First-principles data

Cs2 Cu1 Nb1 Se4(100) surface (space group Fddd), film thickness 5.7 Å
functional: PBEsol
ionization potential: 3.9 eV

Cu3 In1 O2(0001) surface (space group R-3m), film thickness 13.0 Å
functional: PBEsol
ionization potential: 4.4 eV